DFT results

[r2SCAN+rVV10] C12H8MnN6O5 (P-1): me* at 19° from the ab-plane normal = 3.2 m_0, electron effective mass along a direction 9° from [11−1] = 5.0 m_0, electron effective mass along a direction 9° from [1−10] = 39 m_0
[r2SCAN+U+rVV10] Na3VCl6 (C2): valence band effective density of states Nv at 300 K = 2.6e+20 per cm³, energy separation to the next valence band of the same spin = 0.04 eV, E_VBM − E_VBM(opposite spin) = 0.94 eV
[r2SCAN+rVV10] Cd(PF6)Cl (P1): formation energy from the elements = -2.52 eV/atom
[r2SCAN] LaIrCuGa2 (P4/nmm), 193Ir Mössbauer effect: Ir isomer shift relative to Ir metal = -0.07 mm/s